Q: What does r2SCAN give for dissolved La in NiSi (Pnma) (rich limits set by the pure elements or spontaneous vacancies, ignoring other compounds) (remark: this method missed its lab check; may not be converged with the cell's size; this route is in doubt)?
A: The activation energy for Si-vacancy-mediated diffusion at equilibrium under Ni-rich conditions, referenced to the most stable site is 0.20 eV and the Q (V_Si mechanism, equilibrium, Si-rich, from the most stable site) is 1.14 eV.

Q: What does PBEsol on r2SCAN geometries give for Sb impurity in ZrSi2 (Cmcm) (chemical potentials bounded by the elemental phases or spontaneous vacancy formation, competing compounds not considered) (remark: the same calculation in r2SCAN missed its lab check)?
A: The activation energy for Si-vacancy-mediated diffusion at equilibrium under Zr-rich conditions, referenced to the most stable site is 0.75 eV and the Q (V_Si mechanism, equilibrium, Si-rich, from the most stable site) is 1.89 eV.

Task: estimate the RPBE on r2SCAN geometries result for Sb impurity in WSi2 (I4/mmm) (chemical potentials bounded by the elemental phases or spontaneous vacancy formation, competing compounds not considered) (remark: the same calculation in r2SCAN missed its lab check; may not be converged with the cell's size; this route is in doubt).
Answer: activation energy for Si-vacancy-mediated diffusion at equilibrium under W-rich conditions, referenced to the most stable site 1.33 eV and Q (V_Si mechanism, equilibrium, Si-rich, from the most stable site) 1.79 eV

Q: What does RPBE on r2SCAN geometries give for Bi impurity in NiSi2 (Fm-3m) (chemical potentials bounded by the elemental phases or spontaneous vacancy formation, competing compounds not considered) (remark: the same calculation in r2SCAN missed its lab check; this route is in doubt)?
A: The activation energy for Si-vacancy-mediated diffusion at equilibrium under Ni-rich conditions, referenced to the most stable site is 0.69 eV and the Q (V_Si mechanism, equilibrium, Si-rich, from the most stable site) is 1.16 eV.

Task: estimate the RPBE on r2SCAN geometries result for Ir impurity in RhSi (Pnma) (chemical potentials bounded by the elemental phases or spontaneous vacancy formation, competing compounds not considered) (remark: the same calculation in r2SCAN missed its lab check; may not be converged with the cell's size; this route is in doubt).
Answer: activation energy for Si-vacancy-mediated diffusion at equilibrium under Rh-rich conditions, referenced to the most stable site 3.09 eV and Q (V_Si mechanism, equilibrium, Si-rich, from the most stable site) 7.83 eV

Q: What does PBEsol on r2SCAN geometries give for La impurity in NbSi2 (P6_222) (chemical potentials bounded by the elemental phases or spontaneous vacancy formation, competing compounds not considered) (remark: the same calculation in r2SCAN missed its lab check)?
A: The activation energy for Si-vacancy-mediated diffusion at equilibrium under Nb-rich conditions, referenced to the most stable site is 1.58 eV and the Q (V_Si mechanism, equilibrium, Si-rich, from the most stable site) is 4.82 eV.